First-principles data

LAK on r2SCAN geometries gives a Zn atom (neighbours O at 1.91, 1.96, 1.97 and 2.17 Å; nearest metal Zn at 3.02 Å; 2.62 Å from the defect) at interstitial H (charge +1; as a hydroxyl; nearest metals Zn at 2.4 Å, In at 2.6 Å, Zn at 2.6 Å, Zn at 2.8 Å and In at 2.9 Å) in low-density amorphous InGaZnO$_{4}$ (5.24 g/cm³) (remark: such values missed their lab check; a learned potential made the glass) a ⁶⁷Zn quadrupolar coupling constant C_Q of 29.4 MHz and a η (EFG) of 0.25.